formula	space group	method	result
Sc4MgHf2	R-3m	DFT (r2SCAN)	main component V_zz of the EFG tensor at Mg -1.37 ×10²¹ V/m²; EFG asymmetry (Mg) 0.00; unsigned quadrupole coupling constant (QCC) of Mg 6.57 MHz; highest zero-field quadrupole resonance frequency of the Mg nuclei 1.97 MHz; main component V_zz of the EFG tensor at Hf 16.6 ×10²¹ V/m²; EFG asymmetry (Hf) 0.00
Ba3Zn3Al	C2/m	DFT (r2SCAN)	main component V_zz of the EFG tensor at Al 0.44 ×10²¹ V/m²; EFG asymmetry (Al) 0.96; unsigned quadrupole coupling constant (QCC) of Al 1.56 MHz; highest zero-field quadrupole resonance frequency of the Al nuclei 0.415 MHz
ThGeS	I4/mmm	DFT (r2SCAN)	main component V_zz of the EFG tensor at Th 1.23 ×10²¹ V/m²; EFG asymmetry (Th) 0.00; unsigned quadrupole coupling constant (QCC) of Th 92.6 MHz; highest zero-field quadrupole resonance frequency of the Th nuclei 27.8 MHz; main component V_zz of the EFG tensor at Ge -19.6 ×10²¹ V/m²; EFG asymmetry (Ge) 0.54
MgZrPd2Cu2Al2	P-4m2	DFT (r2SCAN)	main component V_zz of the EFG tensor at Cu 1.23 ×10²¹ V/m²; EFG asymmetry (Cu) 0.69; unsigned quadrupole coupling constant (QCC) of Cu 6.56 MHz; highest zero-field quadrupole resonance frequency of the Cu nuclei 3.53 MHz
MnNbF6	Fm-3m	r²SCAN+U	main component V_zz of the EFG tensor at Mn 3.25 ×10²¹ V/m²; EFG asymmetry (Mn) 0.00; unsigned quadrupole coupling constant (QCC) of Mn 26.0 MHz; highest zero-field quadrupole resonance frequency of the Mn nuclei 7.79 MHz; main component V_zz of the EFG tensor at Nb 12.2 ×10²¹ V/m²; EFG asymmetry (Nb) 0.00
Hf4N3S	P63/mmc	DFT (r2SCAN)	main component V_zz of the EFG tensor at S 5.71 ×10²¹ V/m²; EFG asymmetry (S) 0.00; unsigned quadrupole coupling constant (QCC) of S 9.58 MHz; highest zero-field quadrupole resonance frequency of the S nuclei 4.79 MHz
CsAgTiCl6	P312	r²SCAN+rVV10	main component V_zz of the EFG tensor at Cs -5.21 ×10²¹ V/m²; EFG asymmetry (Cs) 0.02; unsigned quadrupole coupling constant (QCC) of Cs 0.432 MHz; highest zero-field quadrupole resonance frequency of the Cs nuclei 0.093 MHz; main component V_zz of the EFG tensor at Ag 1.96 ×10²¹ V/m²; EFG asymmetry (Ag) 0.08
NaCuO	I4/mmm	DFT (r2SCAN)	main component V_zz of the EFG tensor at Na -1.51 ×10²¹ V/m²; EFG asymmetry (Na) 0.71; unsigned quadrupole coupling constant (QCC) of Na 3.78 MHz; highest zero-field quadrupole resonance frequency of the Na nuclei 2.05 MHz; main component V_zz of the EFG tensor at Cu -8.75 ×10²¹ V/m²; EFG asymmetry (Cu) 0.11